First-principles data

binary-encounter-Bethe (BEB) theory on G0W0 levels//ωB97X-D3(BJ) predicts that gaseous HfCl(OEt) (name: chloro(ethoxo)hafnium) (remark: not checked against measurements; the spin-orbit correction may lower a closed shell slightly too much) has a total cross section for ionization by electron impact at 50 eV of 15.8 Å², a total cross section for ionization by electron impact at 70 eV of 16.4 Å², a total cross section for ionization by electron impact at 100 eV of 15.7 Å², a total cross section for ionization by electron impact at 200 eV of 12.3 Å², a total cross section for ionization by electron impact at 500 eV of 7.14 Å² and a total cross section for ionization by electron impact at 1000 eV of 4.32 Å².

binary-encounter-Bethe (BEB) theory on G0W0 levels//ωB97X-D3(BJ) gives gaseous Si(NMe2)4 (name: tetrakis(dimethylamino)silane) (remark: not checked against measurements) a total cross section for ionization by electron impact at 50 eV of 36.3 Å², a total cross section for ionization by electron impact at 70 eV of 38.3 Å², a total cross section for ionization by electron impact at 100 eV of 37.1 Å², a total cross section for ionization by electron impact at 200 eV of 29.2 Å², a total cross section for ionization by electron impact at 500 eV of 17.0 Å² and a total cross section for ionization by electron impact at 1000 eV of 10.3 Å².

binary-encounter-Bethe (BEB) theory on G0W0 levels//ωB97X-D3(BJ) gives gaseous SiH2(NHMe2) (name: (dimethylamine)dihydridosilicon) (remark: not checked against measurements) a total cross section for ionization by electron impact at 50 eV of 13.6 Å², a total cross section for ionization by electron impact at 70 eV of 13.8 Å², a total cross section for ionization by electron impact at 100 eV of 13.0 Å², a total cross section for ionization by electron impact at 200 eV of 9.86 Å², a total cross section for ionization by electron impact at 500 eV of 5.61 Å² and a total cross section for ionization by electron impact at 1000 eV of 3.36 Å².

binary-encounter-Bethe (BEB) theory on G0W0 levels//ωB97X-D3(BJ) predicts that gaseous SnBr (name: tin monobromide) (remark: not checked against measurements) has a total cross section for ionization by electron impact at 50 eV of 9.69 Å², a total cross section for ionization by electron impact at 70 eV of 9.32 Å², a total cross section for ionization by electron impact at 100 eV of 8.36 Å², a total cross section for ionization by electron impact at 200 eV of 5.93 Å², a total cross section for ionization by electron impact at 500 eV of 3.19 Å² and a total cross section for ionization by electron impact at 1000 eV of 1.87 Å².

binary-encounter-Bethe (BEB) theory on G0W0 levels//ωB97X-D3(BJ) predicts that gaseous Ge(OMe) (name: methoxogermanium) (remark: not checked against measurements) has a total cross section for ionization by electron impact at 50 eV of 8.52 Å², a total cross section for ionization by electron impact at 70 eV of 8.78 Å², a total cross section for ionization by electron impact at 100 eV of 8.38 Å², a total cross section for ionization by electron impact at 200 eV of 6.52 Å², a total cross section for ionization by electron impact at 500 eV of 3.78 Å² and a total cross section for ionization by electron impact at 1000 eV of 2.28 Å².